Computed values

RPBE//PBE0-D3(BJ) gives the gas-phase reaction Si2Cl6 → 2 SiCl3 (remark: not checked against measurements) a reaction enthalpy at 298 K of 250.7 kJ/mol.